{"compound": "a-InGaZnO4 cooled at a rate of 270 × 10¹² K/s", "system": "O atom (bonded to 3 In and 1 Zn; 3.80 Å from the defect) at an O vacancy (charge +2; the missing O was bonded to 3 In and 1 Zn; nearest metals In at 1.8 Å, Zn at 2.2 Å, In at 2.4 Å, In at 2.6 Å and Zn at 3.3 Å)", "method": "LAK on r2SCAN geometries", "remark": "such values missed their lab check; a learned potential made the glass; includes a lasting rearrangement of the glass", "¹⁷O QCC (C_Q) [MHz]": 2.00}